{"formula": "Si2H6* → SiH3SiH2* + H* over Ni-terminated δ-Ni2Si(100) (axes b < a < c) in the presence of 5.7 Cl per nm²", "case": "surface cell area 1.05 nm²", "xc": "harmonic transition-state theory on optB88-vdW//rev-vdW-DF2", "remark": "the same calculation in rev-vdW-DF2 missed its lab check on clean surfaces' barriers; the layer rearranges into a higher form than its reference, and a lower one may exist; an adsorbate has partly split; the barrier may be too high, as the path starts above the reactants' lowest state; the saddle has no imaginary mode on a rigid slab", "log10 of the reverse rate constant in s⁻¹ at 300 °C, per site at unit coverages": 4.5}